Formula & Case & Functional & Remark & Energy of the equally strained crystal that it was cut from relative to the bulk monoclinic (P21/c) phase without strain [meV per cation] \\
\hline
isolated slab with 8 metal-atom layers built from bulk ferroelectric Pca21 ZrO$_{2}$ in the (011) orientation & polar axis c, at -1.5% biaxial strain, bare & HSE06 on r2SCAN+rVV10 geometries & not checked against measurements & 77.4 \\